We ran DFT-r2SCAN on an In atom (with a share of the trapped electrons; neighbours O at 2.20, 2.20, 2.22 and 2.40 Å; nearest metal Ga at 2.91 Å; 1.76 Å from the defect) at an O vacancy (charge 0; the missing O was bonded to 1 In and 3 Ga; nearest metals In at 1.8 Å, Ga at 1.9 Å, Ga at 2.3 Å, Ga at 2.3 Å and Ga at 3.2 Å) in amorphous In-Ga mixed oxide with a molar In-to-Ga ratio of 1:2 (remark: not checked against measurements; a learned potential made the glass; with the core hole its sign may differ) and found that its initial-state In 1s binding-energy shift (relative to its element's mean in the defect-free film) is 0.42 eV and its initial-state In 1s binding-energy shift (relative to the same atom without the defect) is 0.10 eV.

We ran DFT-PBEsol on interstitial Ti in HfO2 (Pca21) (in the lowest form on its migration path) (remark: depends on the cell's size; not checked against measurements) and found that its relaxation volume (charge +2, Fermi level at the valence band top) is 15.8 Å³ and its relaxation volume (charge +2, Fermi level at the conduction band bottom) is 19.4 Å³.

We ran ωB97X-D3(BJ) on gaseous Mo(EtCp)(CO)(NO)⁻ (doublet, anion of: carbonyl(ethylcyclopentadienyl)(nitrosyl)molybdenum) and found that its zero-point energy is 4.269 eV.

When gadolinium-doped wurtzite AlN (8.33% of cation sites) (film orientation (0001), -2% biaxial strain, Al44Gd4N48 simulation cell, one quasi-random structure) is calculated with r2SCAN+rVV10, the mean Bader charge of Al is 2.50 e, the mean Bader charge of Gd is 1.85 e and the mean Bader charge of N is -2.44 e.

We ran ωB97X-D3(BJ) on gaseous SeMe(NCO) (name: (isocyanato)(methyl)selenium) and found that its Hirshfeld charge on the Se atom is 0.15 e, its Hirshfeld charge on the methyl ligand is 0.04 e and its Hirshfeld charge on the isocyanato ligand is -0.20 e.

When an O atom (bonded to 3 Ga; 3.76 Å from the defect) at an O vacancy holding two H (charge 0; as two H on metals; the missing O was bonded to 1 In and 2 Ga; nearest metals Ga at 1.8 Å, In at 2.1 Å, Ga at 2.5 Å, Zn at 3.3 Å and Ga at 3.4 Å) in amorphous phase of In-Ga-Zn-O with 2:3:1 cation stoichiometry is calculated with DFT-r2SCAN (remark: such values missed their lab check; a learned potential made the glass), the quadrupole coupling C_Q of ¹⁷O is 4.83 MHz and the field-gradient asymmetry η is 0.35.

We ran HSE06 (relaxed in HSE06) on F interstitial in amorphous Ga-Zn-O (Ga:Zn = 5:1) (site occupied as fluoride at defect charge -1, F shared by two Ga cations 1.96 and 2.00 Å away, electron chemical potential at the CBM, ½F2 reference state) (remark: a learned potential made the glass; not checked against measurements; one site in one model) and found that its formation energy (charge -1) is -3.65 eV.

We ran r2SCAN+rVV10 on a C atom (bonded to 2 C and N) of intact adsorbed aniline on clean NiAl(110) (surface concentration Γ = 1.08 nm⁻²) and found that its bond length C-C is 1.39 Å, its bond length C-N is 1.43 Å and its height above the adsorbate-free surface's top heavy atom is 2.9 Å.